Mo(CO)5(ads) on the mixed Mo–Si termination of tetragonal MoSi2(110); rev-vdW-DF2 (remark: this method missed its lab check; a pose with a barely broken bond is lower; some starts fell apart, so it may be short-lived); formation energy (against Mo(s), CH4(g), H2O(g) and H2(g)) 7.03 eV
O adatom on Ru(0001) precovered with 3.9 CO per nm², surface cell area 1.02 nm²; optB88-vdW//rev-vdW-DF2 (remark: the same calculation in rev-vdW-DF2 missed its lab check on clean surfaces); formation energy (against H2O(g) and H2(g)) -0.59 eV; change in adsorption energy from the clean surface (positive if weaker) 0.10 eV
one added water molecule (whole or as two hydroxyls) in amorphous In2O3, at a site beside a void where it rests at charge 0 as two hydroxyls, with O bonded to In at 2.20 Å, In at 2.23 Å, and O bonded to In at 2.20 Å, In at 2.35 Å, In at 2.42 Å, Fermi level at the conduction band minimum, against water vapour; HISS (remark: a learned potential made the glass; not checked against measurements, and a related check on crystals missed; without dispersion; one site in one model); formation energy (charge 0) -1.29 eV
Al(CH$_{3}$CH(CH$_{2}$)CH$_{3}$)Br adspecies on (111)-oriented Al$_{3}$Sc ending in a mixed Al/Sc layer; RPBE//rev-vdW-DF2 (remark: the same calculation in rev-vdW-DF2 missed its lab check); formation energy (against Al(s), HBr(g), CH4(g) and H2(g)) 1.51 eV
CoF adsorbed on Co(0001); rev-vdW-DF2 (remark: this method missed its lab check); formation energy (against Co(s), HF(g) and H2(g)) 0.19 eV
Mo(OH)(ads) on Mo$_{3}$Si(110) with Si termination; optB88-vdW//rev-vdW-DF2 (remark: the same calculation in rev-vdW-DF2 missed its lab check); formation energy (against Mo(s), H2O(g) and H2(g)) -0.21 eV
SiH$_{2}$I on the (111) surface of copper; rev-vdW-DF2 (remark: this method missed its lab check); formation energy (against SiH4(g), HI(g) and H2(g)) -1.78 eV
F occupying the oxygen site in amorphous 3:1:2 In-Ga-Zn oxide, O site, d(In–O) = 2.03, 2.05, 2.08 Å in the defect-free cell, E$_{F}$ = E$_{CBM}$, chemical potentials from ½F$_{2}$ and ½O$_{2}$; HISS (remark: a learned potential made the glass; not checked against measurements; one site in one model); formation energy (charge +1) -0.47 eV; formation energy (charge -1) 0.93 eV
Ti(CH3CH(CH3)OH)(CH3CH(CH3)O)3N adsorbed on N/Ti-terminated TiN(100); RPBE//rev-vdW-DF2 (remark: the same calculation in rev-vdW-DF2 missed its lab check); formation energy (against Ti(s), CH4(g), H2O(g), NH3(g) and H2(g)) 7.59 eV
Cl occupying the oxygen site in amorphous 1:2:1 In-Ga-Zn oxide, fourfold oxygen site, bonds before substitution 1.95 and 1.98 Å to Ga, 2.03 Å to Zn and 2.16 Å to In, ε$_{F}$ at the CBM, ½Cl$_{2}$ and ½O$_{2}$ as references; DFT (r2SCAN) (remark: a learned potential made the glass; not checked against measurements; one site in one model); formation energy (charge +1) 1.42 eV
CH$_{3}$O on the Si-terminated C49-TiSi$_{2}$(021) surface (a < c < b); optB88-vdW//rev-vdW-DF2 (remark: the same calculation in rev-vdW-DF2 missed its lab check); formation energy (against CH4(g), H2O(g) and H2(g)) -0.47 eV
Al(C2H5)2 adsorbed on Al-terminated RuAl(100); r2SCAN+rVV10//rev-vdW-DF2 (remark: the same calculation in rev-vdW-DF2 missed its lab check); formation energy (against Al(s), CH4(g) and H2(g)) 2.51 eV